Simulation summary

Calculations on the (100) surface of TiTaMo4 (space group Cmmm) (8.9 Å film) with HSE (remark: doubtful: it includes the strain energy of another functional's geometry) yield a γ_surf of 2.97 J m-2. Calculations on a neutral sulfur vacancy (site 7 of 8) in WNb₃S₈ (space group Cm) (pure-element reservoirs, 36-atom supercell) with HSE (remark: doubtful: it includes the strain energy of another functional's geometry) yield a formation energy E_f of 1.88 eV. Calculations on Si substituting for P in Na3MgHP2O8 (space group P-1) (1 in 6) with r²SCAN yield a substitution energy E_sub of 1.68 eV. Calculations on the (110) surface of Mg3Sc4Cu (space group P4/mmm) (4.6 Å film) with HSE (remark: doubtful: it includes the strain energy of another functional's geometry) yield a γ_surf of 1.10 J m-2. Calculations on a tungsten atom occupying a titanium lattice site in LiNbO3-type TiZnO₃ (space group R3c) (1 out of 8) with GGA-PBEsol yield a substitution energy E_sub of 4.50 eV. Calculations on a vanadium atom occupying a silicon lattice site (site 1 of 2) in two-layer pseudowollastonite (CaSiO₃) (space group C2/c) (1 out of 6) with GGA-PBEsol yield a substitution energy E_sub of 2.06 eV. Calculations on a scandium atom occupying a zirconium lattice site in ordered Zr₀.₅Ti₀.₅Se₂ (space group P2/m) (1 out of 4) with PET-OMat-S (machine-learned potential) (remark: doubtful: it includes the strain energy of another functional's geometry) yield a substitution energy E_sub of 0.02 eV. Calculations on a neutral tellurium vacancy (next to 2 Ga) in BiSb₂GaTe₆ (space group P1) (pure-element reservoirs, 30-atom supercell) with rVV10 yield a formation energy E_f of 0.99 eV. With HISS, we obtain for a phosphorus atom occupying a nitrogen lattice site (site 1 of 6) in AlInSc₄N₆ (space group P3m1) (1 out of 24) a calculated largest gap near EF of 1.605 eV and a calculated energy gap between occupied and unoccupied states of 1.605 eV. With GGA-PBEsol, we obtain for a bismuth atom occupying an arsenic lattice site (8-fold site) in NbAs₂ (space group C2/m) (1 out of 24) a substitution energy E_sub of 1.48 eV. With HSE, we obtain for Ni₂Ge₃O₈ (space group C2/m) a maximum spin magnetic moment on a single atom of 1.740 Bohr magnetons. With PET-MAD-S 1.6 (machine-learned potential), we obtain for the (0001) Mo₃BaTe₃ surface (space group P6₃/m) (11.4 Å slab) a γ_surf of 0.85 J m-2. With HSE, we obtain for Ru3Ir2Ni (space group P3m1) a density of electronic states g(E) within roughly 0.2 eV on either side of the Fermi level of 0.734 states/eV per atom. Calculations on LiAgScAlSe4 (space group I-4) with r²SCAN yield a bulk modulus B of 44 GPa. Calculations on the (0 1 0) Si₂C surface (space group P2/m) (7.7 Å slab) with BLYP yield a density of electronic states g(E) within roughly 0.2 eV on either side of the Fermi level of 0.290 states/eV per atom. Calculations on a sheet of MgV2Cl6 (space group C2/m) (1 layer) with r²SCAN (remark: not the ground state) yield a magnetic moment of 0.67 μB per atom. With BEEF-vdW, we obtain for a (110) film of MgYPt2 (about 7 Å thick, with Al for the outermost Mg) (remark: doubtful) a workfunction of 3.90 eV. Calculations on a lead atom occupying a germanium lattice site (next to 2 Ge, 4 Hf and 3 Zr) in ordered Hf₀.₅Zr₀.₅Ge (space group Pmc2₁) (1 out of 16) with GGA-PBEsol yield a density of electronic states g(E) within roughly 0.4 eV on either side of the Fermi level of 0.309 states/eV per atom. With PET-MAD-S 1.6 (machine-learned potential), we obtain for Ir₂BaAs₂ (space group I4/mmm) a volume of 21.4 Å3/atom. Calculations on a mercury atom occupying a zinc lattice site in ZnCu₆ (space group R-3) (1 out of 4) with r²SCAN yield a density of electronic states g(E) within roughly 0.4 eV on either side of the Fermi level of 0.289 states/eV per atom. Calculations on a nickel atom occupying a copper lattice site in Al₃Cu₂Ba (space group Cmcm) (1 out of 8) with HSE yield a substitution energy E_sub of -0.55 eV. With r²SCAN, we obtain for a silver atom occupying an iron lattice site in Ni₆Co₃Fe₂Mn (space group P2/m) (1 out of 4) a density of electronic states g(E) within roughly 0.4 eV on either side of the Fermi level of 0.765 states/eV per atom, a spin polarisation near the Fermi level of -58.35 %, a net spin magnetisation per cell of 34.64 Bohr magnetons and a maximum spin magnetic moment on a single atom of 3.517 Bohr magnetons. Calculations on ilmenite-type SnMgO₃ with vdW-DF3-opt2 yield a volume of 11.5 Å3/atom. With GGA-PBEsol, we obtain for HgZnSe2 (space group I-42d) a shear modulus (VRH average) of 20.47 GPa, an E_VRH of 54.95 GPa, an elastic stiffness coefficient c11 of 74.79 GPa, an elastic stiffness coefficient c12 of 50.33 GPa, an elastic stiffness coefficient c13 of 49.74 GPa and an elastic stiffness coefficient c33 of 72.52 GPa. Calculations on Sr substituting for K (site 1 of 2) in RbK2BiI6 (space group R3) (1 in 8) with PET-OMat-S+D3(BJ) (machine-learned potential) yield a substitution energy E_sub of -1.29 eV. Calculations on the (1 0 0) Cs₂Te₃ surface (space group Immm) (8.8 Å slab) with LAK yield an electron affinity (EA) of 2.62 eV. Calculations on Ni₂Co₂Pt₄Mn (space group Immm) with HSE (remark: doubtful: it includes the strain energy of another functional's geometry) yield an E_form of -0.37 eV atom⁻¹. With HSEsol, we obtain for an isolated sheet of NbTeSeI₂ (space group C2/m) (1 ML) an ionization potential (IP) of 5.46 eV. With rVV10, we obtain for a lithium atom occupying a silicon lattice site in orthorhombic SiSe₂ (space group Ibam) (1 out of 12) (remark: doubtful: the moment doesn't fit the electron count, so bands are partly filled on this k-mesh) a net spin magnetisation per cell of 2.782 Bohr magnetons and a maximum spin magnetic moment on a single atom of 0.256 Bohr magnetons. Calculations on LiPtLa₂InMg₃ (space group Cm) with r²SCAN yield a volume of 24.4 Å3/atom. With r²SCAN, we obtain for the (100) surface of CsPbBr3 (space group Cmcm) (8.9 Å film) an electron affinity (EA) of 2.72 eV. Calculations on VTiZrN₃ (space group P3m1) with LAK (remark: doubtful: it includes the strain energy of another functional's geometry) yield an E_form of -1.50 eV atom⁻¹.